| Compound | Case | Theory | Remark | Shortest P-Si bond length between adsorbate and surface [Å] | Largest change in d(P–H) from the free to the adsorbed molecule [Å] |
|---|---|---|---|---|---|
| PH$_{3}$ on bare (11-20)-oriented 4H-SiC | molecular adsorbate, areal density 0.93 nm⁻² | r2SCAN+rVV10 | at best metastable, as a reacted form is lower in r2SCAN+rVV10 | 2.35 | -0.022 |